DFT results

1. Hf(NMe2)4 adsorbed on bare β-Si3N4(10-10), coverage 0.76 per nm², intact: r2SCAN+rVV10 (remark: at best metastable, as a reacted form is lower in r2SCAN+rVV10; a bond of the surface opens) deformation energy of the surface 1.56 eV, deformation energy of the adsorbate 1.75 eV, interaction energy of the deformed adsorbate and surface -8.29 eV, nonlocal dispersion term of the adsorption energy -0.94 eV
2. O2 on GaN(10-10) with OH on all top Ga sites and H on all top N sites, one per site, coverage 1.01 per nm², intact: r2SCAN+rVV10 deformation energy of the surface 0.00 eV, deformation energy of the adsorbate 0.00 eV, interaction energy of the deformed adsorbate and surface -0.18 eV, nonlocal dispersion term of the adsorption energy -0.11 eV, zero-point energy change on adsorption 0.02 eV, highest harmonic wavenumber of the adsorbate 1620 cm-1